- gaseous Ti(OMe)4(NHMe2): PBE0-D3(BJ) closest Ti-O separation between the central atom and its ligands 1.811 Å, longest center-to-ligand Ti-O distance 1.832 Å, Ti-N bond length (central atom to ligand) 2.330 Å, partial charge on the central Ti from IAO population analysis 1.53 e, Q_Bader of the central Ti 2.34 e